Simulation summary

Task: estimate the r²SCAN with HSE06 band edges result for arsenic replacing oxygen in B-Nb2O5 (C2/c, #15) (site 8f (2 × Nb, mean bond length 1.94 Å)) (remark: a lower state may be missing; a further charge may be stable; this method missed its lab check).
Answer: highest stable charge state 5 e and lowest stable charge state -1 e

Q: What does DFT-HSE06 give for a-InGaZnO (In:Ga:Zn = 1:1:2) with one O atom replaced by N (O site originally coordinated by two Zn (1.94, 2.00 Å), one In (2.12 Å) and one Ga (2.14 Å)) (remark: a learned potential made the glass; not checked against measurements, and a related check on crystals missed; a single hole may be bound too weakly; one site in one model)?
A: The effective Hubbard correlation energy U of the defect is 0.02 eV.

Task: estimate the transition-state theory on r²SCAN+rVV10 result for MoO2Cl2 adsorbed on a full inhibitor layer of aniline (bound by aniline + OH* → C6H6N* + H2O; 3.9 per nm²) on a-Ta2O5 slab with 4.7 surface OH per nm² (A = 1.27 nm² per cell) (remark: not checked against measurements; one patch of a glass that a learned potential made; the slab has a lower form; with estimated vibrations).
Answer: log10 k_des (k_des in s⁻¹) for desorption of the intact molecule at 250 °C 12.6

Task: estimate the B2GP-PLYP-D3(BJ)//ωB97X-D3(BJ) result for gaseous HCS (name: thioformyl radical) (remark: not checked against measurements; spin-contaminated).
Answer: VEA 0.19 eV

Q: What does optB88-vdW//rev-vdW-DF2 give for SiH2F adsorbed on the Si-terminated NiSi2(111) surface (remark: the same calculation in rev-vdW-DF2 missed its lab check)?
A: The formation energy relative to HF(g), SiH4(g) and H2(g) is -1.82 eV.

Q: What does B3LYP-D4/C-PCM give for the third transition state in the aqueous cleavage of the Ge-S bond of Ge(OH)3-SGeH3 (a cluster model of sulfur-passivated germanium) by H2O2 (keeping its O-O bond) (3 further explicit waters, etchant at 1 mol/L, associative path; at this point: Ge-S breaks)?
A: The distance between the central Ge and the leaving S is 2.872 Å and the absolute value of the imaginary frequency is 79 cm^-1.

Q: What does DFT-HSE06 give for an In atom (bonded to 5 O at 2.04 to 2.47 Å and 1 F at 2.19 Å; bonded to the added F; at the interface) at an O vacancy with added 2 F (charge 0; 2.0 Å into the amorphous InGaZnO4 from the interface) in a stack of amorphous SiO2 on amorphous InGaZnO4 (model 2) (remark: one small model of the interface)?
A: The q_In (IAO, ground state) is 1.30 e.

Task: estimate the r²SCAN-D4/SMD//B3LYP-D4 result for Si-H bond cleavage in Si(OSiH3)(SiH3)2-H (cluster model of Si native oxide) by aqueous HF2⁻ (associative attack at 1 molar etchant, with 3 more water molecules included explicitly) (remark: this method missed its lab check; rough, as its top isn't a saddle).
Answer: largest free energy barrier at 25 °C measured from the reactants or any preceding minimum 86.7 kJ mol⁻¹ and log10 of the per-bond transition state theory rate in s⁻¹ at 25 °C in 1 M etchant -2.4

Task: estimate the r²SCAN+rVV10 result for the tetragonal polymorph of HfO2 (P42/nmc) with 12.5% of its cation sites taken by Lu and 12.5% by Nb (fully relaxed Hf24Lu4Nb4O64 supercell, one special quasi-random structure).
Answer: mean atomic charge of Lu from Bader analysis 2.24 e, mean atomic charge of Hf from Bader analysis 2.74 e, mean atomic charge of Nb from Bader analysis 2.84 e and mean atomic charge of O from Bader analysis -1.34 e

Q: What does ωB97M-V/SMD//B3LYP-D4 give for the rupture of the Si–N linkage of Si(OH)F2–NHSiH3 (a molecular model of silicon nitride) on reaction with the F⁻ ion in water (associative attack at 1 molar etchant, with 3 more water molecules included explicitly) (remark: this method missed its lab check)?
A: The G(INT3, adduct) − G(separated reactants) at 25 °C is -11.8 kJ mol⁻¹, the G_rel of the 4th TS (Si–N bond-breaking step, 25 °C, separated reactants as reference) is -0.3 kJ mol⁻¹ and the G_rel of the product complex (25 °C, reference: infinitely separated reactants) is -33.3 kJ mol⁻¹.

Q: What does DFT-r2SCAN give for hcp Ru (20-21)[1-210] symmetric tilt grain boundary containing Mo (0.72 nm² per solute atom) (remark: this method missed its lab check)?
A: The solute segregation energy to the lowest-energy site from a substitutional site in bulk Ru (negative if bound) is -0.21 eV.

Q: What does PBE0-D3(BJ)//ωB97X-D3(BJ) give for the gas-phase dissociative electron attachment e⁻ + InHMeCl → InHMe⁻ + Cl (remark: not checked against measurements)?
A: The thermochemical onset at 0 K is 3.02 eV.

Task: estimate the PBEsol (partly with r²SCAN force constants) + T-matrix and Boltzmann transport result for lithium at an interstitial site in beta-Si3N4 (q = +1, without phonon-carrier scattering, orientational average) (remark: the same calculation in r2SCAN missed its lab check on dopants that give free carriers; the defect's scattering is probably a little low; this method makes the pure crystal's conductivity far too high; a defect's relative effect may be much too large; rough, as an atom is too loosely held to be harmonic).
Answer: defect concentration for a 10% reduction in lattice thermal conductivity at 300 K 6.3e+19 cm⁻³

Q: What does scalar-relativistic r²SCAN give for an isolated pair of neutral Cu and Se atoms (lowest electronic state found, the interaction energy over the bare nuclei's repulsion) (remark: not checked against measurements)?
A: The screening function φ(0.6 Å) is 0.0365, the screening function φ(0.7 Å) is 0.0248, the screening function φ(0.8 Å) is 0.0164, the screening function φ(0.9 Å) is 0.0105, the screening function φ(1 Å) is 0.00688 and the screening function φ(1.1 Å) is 0.00458.

Q: What does ωB97X-D3(BJ) give for gaseous TiCl4(AsH3)⁻ (doublet, anion of: (arsine)tetrachlorotitanium)?
A: The vibrational zero-point energy is 0.801 eV.

Task: estimate the transition-state theory on ωB97M-V//r²SCAN+rVV10 result for the reaction [C4H9S]* + HfI4 → I* + [C4H9S]HfI3 at a full inhibitor layer of butanethiol (bound by BuSH + OH* → C4H9S* + H2O; 3.3 per nm²), less one molecule per cell, on a-HfO2 slab with 6.7 surface OH per nm² (A = 1.19 nm², P = 10 Pa) (remark: not checked against measurements; from a constrained structure, not a true saddle; in the adsorbed product the ligand only bridges to the surface; one patch of a glass that a learned potential made; with estimated vibrations).
Answer: log10 of the net rate per site in s⁻¹ at 150 °C, for this reaction in the absence of competing ones -1.1, log10 of the net rate per site in s⁻¹ at 250 °C, for this reaction in the absence of competing ones 0.8 and log10 of the net rate per site in s⁻¹ at 350 °C, for this reaction in the absence of competing ones 3.5